Task: estimate the PET-OMAD-S (machine-learned potential) result for Ta5Nb2MoC8 (space group Pm).
Answer: formation energy from the elements -0.26 eV atom⁻¹